{"formula": "InGaZnO₄ (amorphous, quench rate = 270 K/ps)", "case": "O atom (bonded to 1 In and 2 Ga at 1.86 to 2.22 Å), melt-quench model no. 4, without defects", "xc": "HSE06 on r2SCAN geometries", "remark": "such values missed their lab check; a learned potential made the glass", "¹⁷O quadrupolar coupling constant C_Q [MHz]": 5.44}